Computed values

Compound, Space group, Case, Method, Remark, Result
Ba2Mn2Rh2As3P, C2, -, PET-OMat-S (machine-learned potential), -, bulk modulus 47 GPa
Cd4SnGeO8, F-43m, "V_Sn^0 center, 56-site supercell", HSE, -, calculated gap between filled and empty levels 1.047 eV; net spin moment of the cell 4 μB; largest spin moment on one atom 0.819 μB
Pt12Pd3Ga, P4/mmm, -, MS1, -, density of states within about 0.4 eV of the Fermi level 1.223 states/eV per atom
PtNi6Zn2(100) surface, C2/m, thickness t = 7.6 Å, HISS, -, calculated band gap 0.00 eV
SnGeSi(010) surface, Imma, 8.4-Å-thick slab passivated with hydrogen, DFT-LDA, -, ionization energy 4.04 eV
LaGaSbBi, P21, "Sn_Bi center, 1 of 8 replaced", PET-OMat-S (machine-learned potential), -, substitution energy 0.13 eV
Fe5PtPdNi3, Amm2, -, PBEsol+DMFT, -, largest lasting moment of a d shell in the paramagnet 2.444 μB; largest instantaneous moment of a d shell 2.703 μB
HfZrRe4, P63mc, -, GGA-PBEsol, -, formation energy -0.36 eV per atom
BaNi2SnSb, P4/nmm, "(100) surface, 4.5 Å film", GGA-PBEsol, -, work function 3.48 eV
TiTa5W6, Immm, "(001) surface, 20.3 Å film", r²SCAN, -, density of states within about 0.2 eV of the Fermi level 0.938 states/eV per atom
LaNbO4(010) surface, Cmc21, thickness t = 14.6 Å, HSE, -, ionization energy 7.15 eV
Ba2MgBi2, Cmc21, "(100) surface, 9.9 Å film", HSE, -, calculated smallest direct gap 0.801 eV
Ta3Mo2Fe, P4/mmm, -, HISS, -, magnetic moment 0.21 μB per atom
IrSnS4, C2/m, "two-dimensional crystal, 4 layers thick", OFR2, -, density of states within about 0.2 eV of the Fermi level 0.676 states/eV per atom
Ta4GaC3, P63/mmc, "Si_Ga center, with 25% silicon", DFT-LDA, -, density of states within about 0.4 eV of the Fermi level 0.321 states/eV per atom
CaWO4, P2/c, -, DD-RSH-CAM, -, calculated widest gap near the Fermi level 6.489 eV; calculated gap between filled and empty levels 6.489 eV
IrGe4, P3121, -, HSEsol, -, density of states within about 0.4 eV of the Fermi level 0.162 states/eV per atom
Rh3Ni4, I4/mmm, -, r²SCAN+rVV10, -, density of states within about 0.2 eV of the Fermi level 1.008 states/eV per atom; spin polarisation near the Fermi level -43.59 %; largest spin moment on one atom 0.940 μB
Y3Ag3Ga8, C2/m, "Ca_Y center (17-fold site), 1 of 6 replaced", r²SCAN, -, substitution energy 0.29 eV
Ru2IrCo, P-6m2, "Ni_Ir center, with 12.5% nickel", r²SCAN, -, density of states within about 0.4 eV of the Fermi level 1.025 states/eV per atom; spin polarisation near the Fermi level 1.62 %; net spin moment of the cell 14.67 μB; largest spin moment on one atom 1.770 μB
MgCdSSe, P3m1, "As_S center (next to 3 Cd and 1 Mg), 1 of 8 replaced", r²SCAN, -, lattice constant a 4.187 Å; lattice constant c 13.72 Å; mean distance from the doped site to its 4 nearest neighbours 2.608 Å; change in volume per atom 0.847 %
In3PAs2, P-3m1, "V_In^0 center (next to 6 As), 24-site supercell", rMS-RPBEl, -, density of states within about 0.4 eV of the Fermi level 0.511 states/eV per atom
CsLiSeO4, F-43m, "V_Se^0 center, 56-site supercell", OFR2, doubtful: the cell's symmetry or starting geometry may have kept it from a lower structure, net spin moment of the cell 6 μB; largest spin moment on one atom 1.232 μB
Y2OS2(001) surface, P21/c, thickness t = 10.1 Å, HSE03, -, calculated smallest direct gap 3.482 eV